First-principles data

crystal & case & functional & remark & median diffusion barrier over 5 cells (highest point on the lowest-barrier path through the glass, relative to the lowest-energy site) [eV] & diffusion activation barrier E_D with zero-point vibrational energy (deepest well to the highest point on the easiest path through the amorphous matrix, median for 5 cells) [eV] \\
\hline
amorphous TiSi2O6 & one CO molecule & r²SCAN+rVV10 & not checked against measurements; a learned potential made the glass; in some cells counted from a lower form of the glass & 1.29 & 1.32 \\